First-principles data

## N(CH3)3 on Al/Ni-terminated NiAl(110)
r²SCAN+rVV10//rev-vdW-DF2 results
remark: the same calculation in rev-vdW-DF2 missed its lab check
surface binding energy of the adsorbate, Eb (negative if bound): -1.10 eV
E_f [CH4(g)/NH3(g)/H2(g) reference]: 1.86 eV

## La3Sn7 intermetallic (space group Cmmm), at the r2SCAN equilibrium geometry, lattice constants ordered a < c < b
r2SCAN results
ballistic conductance per unit area across the (001) plane: 0.314 ×10¹⁵ S/m²
ballistic conductance per unit area across the (100) plane: 0.354 ×10¹⁵ S/m²
ballistic conductance per unit area across the (010) plane: 0.249 ×10¹⁵ S/m²
ballistic conductance per unit area across the (110) plane: 0.352 ×10¹⁵ S/m²
ballistic conductance per unit area across the (101) plane: 0.323 ×10¹⁵ S/m²
ballistic conductance per unit area across the (011) plane: 0.315 ×10¹⁵ S/m²

## the gas-phase reaction P(OMe)3 + NH3 → P(NH2)(OMe)2 + MeOH
PBE0-D3(BJ) results
remark: not checked against measurements; the barrier from the reactants' complex may be much higher
one-step enthalpic barrier at 298 K, measured from the isolated reactants: 181.1 kJ mol⁻¹
single-step activation entropy from isolated reactants at T = 298 K, p = 1 bar: -167 J/(mol K)

## unsupported (101) slab of rutile GeO2 (space group P42/mnm) containing 6 cation layers, (2×1) surface cell of 46 Å², 5 H2O adsorbed per side
PBEsol on r²SCAN+rVV10 geometries results
remark: not checked against measurements
ΔE vs. bulk rutile (P42/mnm) + free H2O at 0 K: -190.3 meV per cation

## isolated system of one neutral yttrium atom and one neutral tellurium atom, most stable electronic state found
scalar-relativistic r²SCAN results
HOMO energy at 0.8 Å: -3.52 eV
HOMO energy at 0.9 Å: -3.40 eV
HOMO energy at 1 Å: -3.13 eV
HOMO energy at 1.1 Å: -2.74 eV
HOMO energy at 1.2 Å: -3.63 eV
HOMO energy at 1.3 Å: -3.74 eV

## 3C-carborundum, Si-site Mg, [defect] = 1×10²⁰ cm⁻³, q = -2, ignoring scattering from mobile carriers
PBEsol (partly with r²SCAN force constants) + T-matrix and Boltzmann transport results
remark: the same calculation in r2SCAN missed its lab check on dopants that give free carriers; the defect's scattering is probably a little low; may not be converged in the phonon mesh
lattice thermal conductivity κL at room temperature for a boundary mean free path of 20 nm: 31.7 W/m·K
lattice thermal conductivity κL at room temperature for a boundary mean free path of 100 nm: 77.6 W/m·K
lattice thermal conductivity κL at room temperature for a boundary mean free path of 1000 nm: 163 W/m·K

## YCu2Si2 (yttrium copper silicide) (space group I4/mmm), J ⟂ [1-10] within the (111) surface plane, single crystal, Fuchs-Sondheimer-type diffuse surfaces with p = 0
r²SCAN + a Boltzmann size-effect model results
remark: not checked against measurements; its bulk resistivity comes from a calculation that missed its lab check
electrical resistivity at T = 295 K for a square cross-section interconnect line with 5 nm width: 36.6 uOhm cm
electrical resistivity at T = 295 K for a square cross-section interconnect line with 10 nm width: 23.1 uOhm cm
electrical resistivity at T = 295 K for a square cross-section interconnect line with 20 nm width: 16.3 uOhm cm

## amorphous In-Ga-Zn oxide (In:Ga:Zn = 1:1:2), O atom (bonded to 2 Ga and 1 Zn; 3.13 Å from the defect) at an O vacancy (charge 0; the missing O was bonded to 2 Ga and 1 Zn; nearest metals Ga at 1.6 Å, Ga at 1.6 Å, Zn at 2.4 Å, Zn at 3.2 Å and Zn at 3.6 Å)
LAK on r²SCAN geometries results
remark: such values missed their lab check; a learned potential made the glass
¹⁷O QCC (C_Q): 5.39 MHz